Computed values

Formula & Case & Functional & Remark & Result \\
\hline
antimony replacing a dangling-bond carbon atom back-bonded to three silicon atoms close to the interface of SiO2 with the polar surfaces of 4H-SiC & interface 2 (SiO2 on the carbon face, (000-1), of 4H-SiC), 1.0 Å into the 4H-SiC & HSE06 & one site in one model; its depth differs with its charge & total spin moment in charge state 0 0.00 μ_B; closest-neighbor bond length of the Sb atom, to Si, charge state 0 2.429 Å; IAO atomic charge of Sb for the defect in charge state 0 0.05 e \\
interstitial H near the orthorhombic HfO2(100)/amorphous SiO2 interface & site in a-SiO2 at 1.5 Å from interface no. 2, bound to 1 O in the +1 state and to 1 Hf plus 1 Si in the -1 state & HSE06 & one site in one model; its depth differs with its charge & total spin moment in charge state -1 0.00 μ_B; closest-neighbor bond length of the H atom, to Si, charge state -1 1.637 Å; IAO atomic charge of H for the defect in charge state -1 -0.28 e \\